Simulation summary

formula, space group, case, functional, remark, result
AlRh, Pm-3m, "free-standing [110] NW (diameter 0.57 nm), 8-atom Al4Rh4 repeat unit, axial transport at 300 K", r²SCAN, not checked against measurements, conductance in the ballistic limit (Fermi energy shifted by -0.2 eV) 4.79 G₀; conductance in the ballistic limit (Fermi energy shifted by -0.1 eV) 4.05 G₀; conductance in the ballistic limit (Fermi energy shifted by +0.1 eV) 3.98 G₀; conductance in the ballistic limit (Fermi energy shifted by +0.2 eV) 4.01 G₀
H-covered AlN(0001), -, "reaction Al(CH3)3(g) + H* → Al(CH3)2* + CH4(g) (exchange with a surface group; the molecule's C atom bonds to the surface group's H atom, and the rest of the molecule stays on the surface) at a surface Al atom, H on three top atoms in four, 1.00 nm² cell", RPBE//r2SCAN+rVV10, not checked against measurements; other bonds change too, Ea from the start of the path 1.96 eV; relative energy of the transition state (zero = separated reactants) 1.05 eV; reverse barrier from the adsorbed products 2.18 eV
beta-Si3N4, P63/m, "Sn on Si's site, neutral, 1e20 defects/cm³", HSE06 (partly with r2SCAN force constants) + T-matrix and Boltzmann transport, the same calculation in r2SCAN missed its lab check; this method makes the pure crystal's conductivity far too high, ⟨τph-def⁻¹⟩ at 2 THz (mass difference only) 1.8 ns⁻¹; ⟨τph-def⁻¹⟩ at 3 THz (mass difference only) 17 ns⁻¹; ⟨τph-def⁻¹⟩ at 4 THz (mass difference only) 68 ns⁻¹; ⟨τph-def⁻¹⟩ at 6 THz (mass difference only) 190 ns⁻¹; ⟨τph-def⁻¹⟩ at 8 THz (mass difference only) 90 ns⁻¹; ⟨τph-def⁻¹⟩ at 12 THz (mass difference only) 66 ns⁻¹
"Cl/Si(100)-(2×1) (two Cl per dimer, one on each atom)", -, "one impact of a neutral 25 eV Ar atom, incident along the normal, aimed at a point 0.1 Å from the highest Si atom, on a line that passes 0.75 Å from Cl 1.9 Å above the top and 0.10 Å from Si at the top, slab at 0 K", r2SCAN molecular dynamics, "not checked against measurements; a longer run might end differently; one trajectory, not a mean", "number of the slab's bonds left broken (between the atoms that remain, after relaxing) 2; number of new bonds in the slab (between the atoms that remain, after relaxing) 2"
an adlayer of atomic I on Ir(111), -, 1.03 nm² cell, optB88-vdW//rev-vdW-DF2, -, "adlayer formation energy per adsorbate at 1.0/nm², with gas-phase I2 as the reference state -1.92 eV; adlayer formation energy per adsorbate at 1.9/nm², with gas-phase I2 as the reference state -1.88 eV; adlayer formation energy per adsorbate at 2.9/nm², with gas-phase I2 as the reference state -1.84 eV; adlayer formation energy per adsorbate at 3.9/nm², with gas-phase I2 as the reference state -1.81 eV; adlayer formation energy per adsorbate at 4.8/nm², with gas-phase I2 as the reference state -1.74 eV; adlayer formation energy per adsorbate at 5.8/nm², with gas-phase I2 as the reference state -1.65 eV"
"InGaZnO4 (amorphous, quench rate = 270 K/ps)", -, "In atom (bonded to 5 O; to 6 O without the defect; 2.35 Å from the defect) at an O vacancy holding one H (charge +1; as H on metal; the missing O was bonded to 2 In and 1 Zn; nearest metals Zn at 1.9 Å, In at 2.1 Å, In at 2.3 Å, Ga at 3.2 Å and Ga at 3.3 Å)", HSE06 on r2SCAN geometries, "such values missed their lab check, which had only other elements; a learned potential made the glass", ¹¹⁵In quadrupole coupling C_Q (eQV_zz/h) 233 MHz
substitutional Sb at a Si dangling-bond site back-bonded to three N atoms near the SiO2/Si3N4 interface, -, distance from interface 1 into the amorphous Si3N4: 6.8 Å, TASK, one site in one model; shallow levels aren't counted; the defect moves or rebonds away from this site, "stable defect charge at EF − EV = 0, with EV that of a-Si3N4 0.00 e; equilibrium defect charge in the n-type limit, EF = EC of amorphous Si3N4 -2 e"
gas-phase fragmentation of the BCl2(OH)⁻ anion to BCl2⁻ and neutral OH, -, -, ωB97M-V//ωB97X-D3(BJ), not checked against measurements; the ion is at best metastable, D(0 K) 4.59 eV
Ru at the Σ3 (111)[1-10] symmetric tilt grain boundary in fcc Rh, -, one solute atom per 0.75 nm², r²SCAN, not checked against measurements; the host has moments that may be an artifact, "E_seg^FS (substitutional site in bulk Rh → as-cleaved surface site, negative = bound) 0.29 eV"
Cu_ad on the Al-terminated (110) surface of CuAl (C2/m), -, "ideal bulk cut, most stable termination, unit cell with β = 125°", RPBE + transition-state theory with r2SCAN vibrations, the same calculation in r2SCAN missed its lab check on pure metals' adatoms; its lowest form is Cu on Al's site plus Al adatom; a lower path may exist; this ideal face wouldn't be stable in equilibrium, "log10 D_defect (cm²/s) at 300 °C, ⊥ [1-10] -7.3; log10 surface mass diffusivity δD [cm³/s], stoichiometric crystal, across [1-10], 100 °C -21.3; log10 surface mass diffusivity δD [cm³/s], stoichiometric crystal, across [1-10], 300 °C -17.4; log10 surface mass diffusivity δD [cm³/s], stoichiometric crystal, across [1-10], 400 °C -16.3"
"loss of one Cl atom from adsorbed SiHCl2 to the surface, forming SiHCl* and Cl*, on Si-terminated CoSi2(111)", -, -, optB88-vdW//rev-vdW-DF2, not checked against measurements, "reaction energy E_rxn, non-interacting separate adsorbates 0.07 eV"
"loss of one H atom from adsorbed CH3CH(CH3)CH(CH3)CH3 to the surface, forming CH3CH(CH3)C(CH3)CH3* and H*, on Al-terminated RuAl(100)", -, -, harmonic transition-state theory on RPBE//rev-vdW-DF2, -, "log₁₀(k_−1/s⁻¹), reverse step, per site with θ = 1 for each reacting adsorbate, T = 300 °C -0.1; base-10 logarithm of the reactive sticking coefficient at 300 °C -23.7"